crystal	space group	case	method	remark	result
amorphous Al2O3 surface at a coverage of 7.2 OH per nm²	-	F atom (in C2F3O2; bonded to C; one of 3 alike) of reacted CF3COOH (split into C2F3O2 (on Al) and H (on O)), coverage 0.90 per nm²	HSE06 ΔSCF on r²SCAN+rVV10 geometries	not checked against measurements; one small patch, and a learned potential made the glass; the surface is metastable, as it has a lower form; other products may be lower	core-level F 1s binding-energy shift (relative to F bonded to C in gaseous CF3COOH) -1.04 eV
(OH + H)/Si(100)-(2×1) (one pair per dimer, all OH on one side of the row)	-	F atom (bonded to Si of the surface) of reacted hexafluorobutadiene (split into C4F5 (on Si) and F (on Si)), coverage 0.85 per nm²	r²SCAN ΔSCF on r²SCAN+rVV10 geometries	not checked against measurements; other products may be lower	core-level F 1s binding-energy shift (relative to F bonded to C in gaseous C4F6, 1.35 Å from its heavy neighbour) -3.53 eV; initial-state part of the F 1s shift (relative to F bonded to C in gaseous C4F6, 1.35 Å from its heavy neighbour) -1.42 eV; final-state (screening) part of the F 1s shift (relative to F bonded to C in gaseous C4F6, 1.35 Å from its heavy neighbour) -2.11 eV
CaF2	Fm-3m	(O(F) + O(F)) complex, charge 0, atom: F with 4 Ca at 2.30 to 2.46 Å, 3.1 Å from the defect	HSE06 ΔSCF on r²SCAN geometries	such values missed their lab check, which had only other elements	core-level F 1s binding-energy shift (relative to the perfect crystal) 0.13 eV
uncovered (100) face of Si0.5Ge0.5, reconstructed into asymmetric dimers with primitive (2×2) periodicity	-	F atom (bonded to C; one of 6 alike) of intact adsorbed hexafluoroacetylacetone (enol), coverage 0.82 per nm²	HSE06 ΔSCF on r²SCAN+rVV10 geometries	not checked against measurements; one random arrangement of the alloy	core-level F 1s binding-energy shift (relative to F bonded to C in gaseous Hhfac, 1.34 Å from its heavy neighbour) -1.56 eV
amorphous SiO2 with 2.1 OSiMe3 and 2.1 OH per nm²	-	F atom (bonded to Si of the surface) of reacted MoF6 (split into CH3F5Mo (with CH3 from the slab, with no bond to the surface) and F (on Si)), coverage 0.69 per nm²	PBEsol ΔSCF on r²SCAN+rVV10 geometries	not checked against measurements; one small patch, and a learned potential made the glass; the surface is metastable, as it has a lower form; other products may be lower	core-level F 1s binding-energy shift (relative to F bonded to Mo in gaseous MoF6) -1.58 eV
clean (-111)-oriented monoclinic HfO2 surface	-	F atom (bonded to 2 Hf of the surface) of the adsorbed product of the step MoF6 → MoF5* + F*, coverage 0.76 per nm²	PBEsol ΔSCF on r²SCAN+rVV10 geometries	not checked against measurements; the product may have lower forms	core-level F 1s binding-energy shift (relative to F bonded to Mo in gaseous MoF6) -2.82 eV
pristine Ru(0001)	-	F atom (bonded to 3 Ru of the surface) of reacted SF4 (split into F3S (on Ru) and F (on Ru)), coverage 0.99 per nm²	RPBE ΔSCF on r²SCAN+rVV10 geometries	not checked against measurements; other products may be lower	core-level F 1s binding-energy shift (relative to F bonded to S in gaseous SF4, the mean over its unlike such atoms, after adding the adsorbate-free surface's work function) -5.72 eV
4H-SiC	-	(F(i) + B(Si)) complex, 4H polytype, charge 0, on the Si site with 4 C at 1.89 to 1.90 Å, atom: F with 1 C at 1.49 Å and 1 B at 1.52 Å, part of the defect	PBEsol ΔSCF on r²SCAN geometries	such values missed their lab check, which had only other elements	core-level F 1s binding-energy shift (relative to F on C's site at charge +1) -0.25 eV
p(2×2)-O/Ir(111) (0.25 ML, fcc hollow)	-	F atom (bonded to Ir of the surface; F-surface Ir 2.00 Å; one of 2 alike) of reacted NF3 (split into NO (with O from the slab, with no bond to the surface) and 3 × F (on Ir)), coverage 0.98 per nm²	PBEsol ΔSCF on r²SCAN+rVV10 geometries	not checked against measurements; other products may be lower	core-level F 1s binding-energy shift (relative to F bonded to N in gaseous NF3, after adding the adsorbate-free surface's work function) -6.52 eV
Mo(110) slab with a p(2×1) array of O adatoms in threefold-coordinated hollows (½ monolayer)	-	F atom (in F3Si; bonded to Si; one of 3 alike) of reacted SiF4 (split into F3Si (on O) and F (on Mo)), coverage 0.89 per nm²	r²SCAN ΔSCF on r²SCAN+rVV10 geometries	not checked against measurements; other products may be lower	core-level F 1s binding-energy shift (relative to F bonded to Si in gaseous SiF4, after adding the adsorbate-free surface's work function) -2.23 eV; initial-state part of the F 1s shift (relative to F bonded to Si in gaseous SiF4, after adding the adsorbate-free surface's work function) -0.11 eV; final-state (screening) part of the F 1s shift (relative to F bonded to Si in gaseous SiF4, after adding the adsorbate-free surface's work function) -2.12 eV
clean NiSi(010) (Pnma setting, b the shortest axis)	-	F atom (bonded to Si of the surface) of reacted SiF2 (split into FSi (on Ni and Si) and F (on Si)), coverage 0.89 per nm²	RPBE ΔSCF on r²SCAN+rVV10 geometries	not checked against measurements; the thin slab distorts; the surface is metastable, as it has a lower form; other products may be lower	core-level F 1s binding-energy shift (relative to F bonded to Si in gaseous SiF2, after adding the adsorbate-free surface's work function) -3.51 eV
clean RuAl(110) surface	-	F atom (bonded to Mo) of intact adsorbed MoF6, coverage 1.00 per nm²	PBEsol ΔSCF on r²SCAN+rVV10 geometries	not checked against measurements; partly dissociated, with a bond stretched by over 18%; at best metastable, as a reacted form is lower	core-level F 1s binding-energy shift (relative to F bonded to Mo in gaseous MoF6, after adding the adsorbate-free surface's work function) -5.07 eV
amorphous InGaZnO4 surface at a coverage of 6.9 OH per nm²	-	F atom (bonded to B; one of 2 alike) of intact adsorbed BF3, coverage 0.86 per nm²	HSE06 ΔSCF on r²SCAN+rVV10 geometries	not checked against measurements; one small patch, and a learned potential made the glass; the surface is metastable, as it has a lower form; partly dissociated, with a bond stretched by over 18%; a bond of the surface opens	core-level F 1s binding-energy shift (relative to F bonded to B in gaseous BF3) -4.03 eV
CoSi2(111) without adsorbates, its outer trilayer consisting of one Co plane between two Si planes	-	F atom (in CF; bonded to C) of reacted CF2 (split into CF (on Co and Si) and F (on Si)), coverage 0.91 per nm²	PBEsol ΔSCF on r²SCAN+rVV10 geometries	not checked against measurements; other products may be lower	core-level F 1s binding-energy shift (relative to F bonded to C in gaseous CF2, after adding the adsorbate-free surface's work function) -5.50 eV